Simulation summary

At the DFT-r2SCAN level, K2Ba3Mg2H12 (R-3m) shows a G of 18 GPa and a Young's modulus of 44 GPa.

At the r2SCAN+U level, MnTi<sub>2</sub>O<sub>6</sub> (#136) shows a G of 121 GPa and a Young's modulus of 310 GPa.

At the r2SCAN+rVV10 level, CaPb<sub>2</sub>MgTe<sub>2</sub>O<sub>12</sub> (#109) shows a G of 58 GPa and a Young's modulus of 153 GPa.

At the DFT-r2SCAN level, LaNiPdP<sub>2</sub> (#129) shows a G of 66 GPa and a Young's modulus of 171 GPa.